Calculated properties

pristine monoclinic ZrO2(-111), surface Zr atom (bonded to 6 O, and to N of the adsorbate; 1.2 Å below the adsorbate-free surface's top heavy atom) beside reacted Ta(NtBu)(NEt2)3 (split into C12H29N3Ta (on O and Zr) and C4H10N (on Zr)), adsorbate coverage of 0.56 per nm²; r²SCAN ΔSCF on r²SCAN+rVV10 geometries (remark: its lab check passed, but had no case like this; its calibration, in a metal, may not carry over; other products may be lower; less sure for a transition metal in a compound); binding energy E_b of the zirconium 3d5/2 level with respect to the vacuum level of the surface without adsorbates (calibrated to one measured line): 186.22 eV